When RbNa2GeF8 (P2/m) is calculated with r2SCAN shifted to the HSE06 gap, the RI at 589 nm (3° from the c axis) is 1.35, the refractive index along the b axis at 589 nm is 1.35 and the refractive index at 589 nm nearly normal to the bc plane is 1.50.